Simulation summary

GeSi$_{7}$ [#166], +0.8% biaxial strain in the (0001) plane ({111} of the parent cubic lattice) / revTPSS / near-Fermi-level density of states (DOS, window half-width ≈ 0.4 eV): 0.454 states/eV per atom
Pt$_{14}$VZn [#123], platinum-site gold ($\mathrm{Au_{Pt}}$) (site 1 of 5), 1/28 substitution / GGA-PBEsol / near-Fermi-level density of states (DOS, window half-width ≈ 0.4 eV): 0.999 states/eV per atom
B$_{2}$Ta$_{3}$ [#127], tantalum-site hafnium ($\mathrm{Hf_{Ta}}$) (12-fold site), 1/24 substitution / PET-OMat-S (machine-learned potential) / ΔE$_{sub}$: 0.71 eV
RhRu$_{5}$ [#12] / PET-OMat-S (machine-learned potential) / E$_{f}$: -0.01 eV atom⁻¹